[r2SCAN+rVV10] shorted KNbO₃-based FeCAP (P4mm phase, (001) orientation) with Pt(001) electrodes, film 16 cation planes thick, NbO₂/KO terminations (bottom/top), fcc Pt strained to the film, abrupt interfaces and a single domain, P pointing up, reached by spontaneous polarization reversal from down, plane 1 next to the bottom interface (remark: not checked against measurements): layer-averaged cation Bader charge (cation layer 13) = 2.84 e, layer-averaged cation Bader charge (cation layer 14) = 0.83 e, layer-averaged cation Bader charge (cation layer 15) = 2.80 e, layer-averaged cation Bader charge (cation layer 16) = 0.80 e